When the second transition state in the aqueous oxidation of the Si-Si bond of SiF3-Si(SiH3)2GeH3 (a cluster model of SiGe) by peracetic acid (3 further explicit waters, etchant at 1 mol/L, multistep oxidation; at this point: Si-O forms, Si-Si breaks, O-O breaks and H transfer) is calculated with B3LYP-D4/C-PCM, the Si(central)–Si(leaving) bond length is 2.419 Å and the absolute value of the imaginary frequency is 417 cm^-1. When the second intermediate in the aqueous cleavage of the Si-Si bond of SiH(OH)2-SiH3 (a cluster model of silicon) by HF2⁻ with NH4⁺ (3 further explicit waters, etchant at 1 mol/L, its parts already together, associative path; at this point: with the bond broken and a new group on the center) is calculated with B3LYP-D4/C-PCM, the Si(central)–Si(leaving) bond length is 4.171 Å, the new Si–F bond length is 1.623 Å and the angle of the new bond relative to the bond to the leaving group is 81 degrees. We ran B3LYP-D4/C-PCM on TS-1 of Si-Si bond breaking by HF in the silicon model cluster Si(OH)3-Si(SiH3)3 in aqueous solution (3 further explicit waters, etchant at 1 mol/L, associative path; at this point: Si-F forms) and found that its Si(central)–Si(leaving) bond length is 2.336 Å, its absolute value of the imaginary frequency is 154 cm^-1, its internuclear distance of the nascent Si–F bond is 2.189 Å and its angle between the forming bond and the leaving-group bond is 80 degrees. When the second intermediate in the aqueous cleavage of the Si-Si bond of Si(OH)3-Si(SiH3)(GeH3)2 (a cluster model of SiGe) by HF (3 further explicit waters, etchant at 1 mol/L, associative path; at this point: with the bond broken and a new group on the center) is calculated with B3LYP-D4/C-PCM, the Si(central)–Si(leaving) bond length is 4.309 Å, the new Si–F bond length is 1.606 Å and the angle of the new bond relative to the bond to the leaving group is 125 degrees. We ran B3LYP-D4/C-PCM on the intermediate in the aqueous cleavage of the Si-Si bond of SiF3-SiH2OH (a cluster model of silicon) by HF (3 further explicit waters, etchant at 1 mol/L, associative path; at this point: adduct) and found that its Si(central)–Si(leaving) bond length is 2.384 Å, its new Si–O bond length is 2.066 Å and its angle of the new bond relative to the bond to the leaving group is 90 degrees. We ran B3LYP-D4/C-PCM on the intermediate in the aqueous oxidation of the Si-Si bond of SiH2F-SiH3 (a cluster model of silicon) by H2O2 with F⁻ (3 further explicit waters, etchant at 1 mol/L, its parts already together, multistep oxidation; at this point: adduct) and found that its Si(central)–Si(leaving) bond length is 2.355 Å, its new Si–O bond length is 1.965 Å and its angle of the new bond relative to the bond to the leaving group is 90 degrees. We ran B3LYP-D4/C-PCM on the intermediate in the aqueous cleavage of the Si-Si bond of SiH(SiH3)2-SiH3 (a cluster model of silicon) by HF (1 further explicit water, etchant at 1 mol/L, associative path; at this point: adduct) and found that its Si(central)–Si(leaving) bond length is 2.566 Å, its new Si–F bond length is 1.773 Å and its angle of the new bond relative to the bond to the leaving group is 173 degrees. We ran B3LYP-D4/C-PCM on the first transition state in the aqueous oxidation of the Si-Si bond of Si(OH)3-Si(SiH3)2GeH3 (a cluster model of SiGe) by HO2⁻ (3 further explicit waters, etchant at 1 mol/L, multistep oxidation; at this point: Si-O forms) and found that its Si(central)–Si(leaving) bond length is 2.330 Å, its absolute value of the imaginary frequency is 124 cm^-1, its internuclear distance of the nascent Si–O bond is 2.364 Å and its angle between the forming bond and the leaving-group bond is 75 degrees. When the intermediate in the aqueous cleavage of the Si-Si bond of SiH(SiH3)2-SiH3 (a cluster model of silicon) by HF2⁻ (no further explicit waters, etchant at 1 mol/L, direct path with no adduct; at this point: with the bond broken and a new group on the center) is calculated with B3LYP-D4/C-PCM, the Si(central)–Si(leaving) bond length is 3.685 Å, the new Si–F bond length is 1.664 Å and the angle of the new bond relative to the bond to the leaving group is 169 degrees. When the third transition state in the aqueous cleavage of the Si-Si bond of SiHF2-SiH3 (a cluster model of silicon) by HF2⁻ with NH4⁺ (3 further explicit waters, etchant at 1 mol/L, its parts already together, associative path; at this point: Si-Si breaks) is calculated with B3LYP-D4/C-PCM, the Si(central)–Si(leaving) bond length is 3.123 Å and the absolute value of the imaginary frequency is 119 cm^-1. We ran B3LYP-D4/C-PCM on the first transition state in the aqueous cleavage of the Si-Si bond of SiF3-Si(SiH3)(GeH3)2 (a cluster model of SiGe) by HF (3 further explicit waters, etchant at 1 mol/L, associative path; at this point: Si-F forms and H transfer) and found that its Si(central)–Si(leaving) bond length is 2.321 Å, its absolute value of the imaginary frequency is 125 cm^-1, its internuclear distance of the nascent Si–F bond is 2.429 Å and its angle between the forming bond and the leaving-group bond is 79 degrees. We ran B3LYP-D4/C-PCM on the first intermediate in the aqueous oxidation of the Si-Si bond of SiF3-SiH2F (a cluster model of silicon) by HO2⁻ (3 further explicit waters, etchant at 1 mol/L, multistep oxidation; at this point: adduct) and found that its Si(central)–Si(leaving) bond length is 2.334 Å, its new Si–O bond length is 1.667 Å and its angle of the new bond relative to the bond to the leaving group is 122 degrees. We ran B3LYP-D4/C-PCM on TS-2 of aqueous NH2O⁻ attack cleaving the Si–Si bond in SiHF2-SiH3, a silicon cluster model (3 further explicit waters, etchant at 1 mol/L, associative path; at this point: Si-O forms) and found that its Si(central)–Si(leaving) bond length is 2.379 Å, its absolute value of the imaginary frequency is 56 cm^-1, its internuclear distance of the nascent Si–O bond is 2.268 Å and its angle between the forming bond and the leaving-group bond is 89 degrees. When the third transition state in the aqueous cleavage of the Si-Si bond of SiH(OH)-SiH2 in the ring SiH(OH)(SiH2)5 (a cluster model of amorphous silicon) by F⁻ (3 further explicit waters, etchant at 1 mol/L, associative path; at this point: H transfer) is calculated with B3LYP-D4/C-PCM, the Si(central)–Si(leaving) bond length is 4.065 Å and the absolute value of the imaginary frequency is 827 cm^-1. When the second intermediate in the aqueous cleavage of the Si-Si bond of SiH(SiH3)2-SiH3 (a cluster model of silicon) by OH⁻ (1 further explicit water, etchant at 1 mol/L, associative path; at this point: with the bond broken and a new group on the center) is calculated with B3LYP-D4/C-PCM, the Si(central)–Si(leaving) bond length is 4.076 Å, the new Si–O bond length is 1.666 Å and the angle of the new bond relative to the bond to the leaving group is 48 degrees. We ran B3LYP-D4/C-PCM on the intermediate in the aqueous cleavage of the Si-Si bond of Si(SiH3)F2-SiH3 (a cluster model of silicon) by water (4 further explicit waters, in pure water, associative path; at this point: adduct) and found that its Si(central)–Si(leaving) bond length is 2.355 Å, its new Si–O bond length is 1.711 Å and its angle of the new bond relative to the bond to the leaving group is 118 degrees. When aqueous SiF3-SiH2BH3⁻ (before any attack on the bond shown by the dash) is calculated with B3LYP-D4/C-PCM (remark: continuum solvation is poor at so high a charge), the Si(central)–Si(leaving) bond length is 2.332 Å. When the second transition state in the aqueous cleavage of the Si-Si bond of SiHF2-SiH3 (a cluster model of silicon) by acid hydrolysis with H3O⁺ (3 further explicit waters, etchant at 1 mol/L, associative path; at this point: Si-Si breaks and H transfer) is calculated with B3LYP-D4/C-PCM, the Si(central)–Si(leaving) bond length is 2.918 Å and the absolute value of the imaginary frequency is 177 cm^-1. We ran B3LYP-D4/C-PCM on the intermediate in the aqueous cleavage of the Si-Si bond of SiF3-SiH2SiH3 (a cluster model of silicon) by water (3 further explicit waters, in pure water, associative path; at this point: adduct) and found that its Si(central)–Si(leaving) bond length is 2.345 Å, its new Si–O bond length is 1.695 Å and its angle of the new bond relative to the bond to the leaving group is 122 degrees.